According to r²SCAN, polar orthorhombic (Pca21) HfO2 (lattice-matched to the polar phase's (111) plane under +3% biaxial strain, in its own preferred orientation by energy) (remark: not checked against measurements) has a calculated band gap Eg of 5.0 eV.

According to PBE0-D3(BJ)/SMD//B3LYP-D4 with 12 explicit outer waters, the ionization of [Ta(HPO4)(OH)3(H2O)2] in water to its conjugate base [Ta(HPO4)(OH)4(H2O)]⁻ and H⁺ (ligand, in any protonation state: phosphate) (remark: the same calculation in ωB97M-V/SMD missed its lab check; the method's mean absolute error on like measurements is 2.2 log units) has a pKa value at 25 °C of 6.6.

At the HISS level, substitutional Mo on the Zr site (MoZr) in monoclinic zirconium dioxide (net magnetization 0 μB (q = +2), 1 μB (q = +1)) (remark: this method missed its lab check) shows a double donor level (2+/1+) above Ev of 2.30 eV and a double donor level (2+/1+) below Ec of 3.83 eV.

At the PBEsol level, the jump of one solute Zn atom into a neighboring W vacancy in W in Im-3m (2.74 Å jump with fractional vector 0.5, 0.5, 0.5) (remark: not checked against measurements) shows a forward hop barrier of 0.35 eV.

At the ωB97X-D3(BJ) level, gaseous Mo(cod)⁻ (doublet, anion of: (1,5-cyclooctadiene)molybdenum) (remark: a ground state's spin is unsure) shows a shortest Mo–C bond length (central atom to ligand) of 2.094 Å and a longest center-to-ligand Mo–C distance of 2.106 Å.

According to r2SCAN+rVV10, the etch step (*Ge)(*GeH)2GeH + MeOH(g) → (*Ge)(*GeH)2Ge(OCH3) + H2(g) (MeOH replacing H) on Ge(110), with one H on each top Ge atom (1.36 nm² cell) has a Ge-O distance at the transition state (a bond that the reaction forms) of 2.08 Å, a H-H distance at the transition state (a bond that the reaction forms) of 1.05 Å, a scissile O–H bond length in the transition structure of 1.18 Å, a scissile Ge–H bond length in the transition structure of 1.97 Å and a lower-bound value of the transition structure's imaginary frequency of 1188 1/cm.

According to PBEsol, Cu7Cd4As in Pnnm (r2SCAN-relaxed structure, c < a < b) has a product of bulk resistivity and electron mean free path for current along a, with constant mean free path of 17.6 ×10⁻¹⁶ Ω m², a ρλ along the b axis at constant λ of 15.2 ×10⁻¹⁶ Ω m², a resistivity–mean free path product for transport along c, constant-λ approximation of 16.7 ×10⁻¹⁶ Ω m² and a ρ·λ (constant-MFP model, with ρ taken as 3/Tr σ) of 16.4 ×10⁻¹⁶ Ω m².

At the r2SCAN+rVV10 level, wurtzite GaN with Lu on 33.3% of the cation sites (stress-free, one quasi-random Ga32Lu16N48 cell) (remark: this method missed its lab check) shows a high-frequency dielectric constant perpendicular to the c axis of 5.81 and an ε∞ (E ∥ c) of 5.95.